Calculated properties

Compound, Symmetry, Functional, Result
CuRuLa3, No. 12, DFT (r2SCAN), unscreened plasma energy of free electrons 2.36 eV; least unscreened plasma energy over polarisations 2.12 eV; lowest plasmon 10.54 eV; plasmonic quality −ε1/ε2 at 633 nm 0.04; sunlight absorbed by an opaque piece 39 %; daylight through a 10 nm film 19 %
Ba2Ca2BiSbO, I4mm, r²SCAN+rVV10, bulk modulus 44 GPa
ScMn3Ba4O12, No. 166, r²SCAN+U, nearest neighbours (Mn–O) 1.85 Å; nearest neighbours (Sc–O) 2.09 Å; nearest neighbours (Ba–O) 2.83 Å
Ba2SeS6, No. 2, r²SCAN+rVV10, field gradient Vzz (Se) 62.2 ×10²¹ V/m²; field gradient's asymmetry (Se) 0.18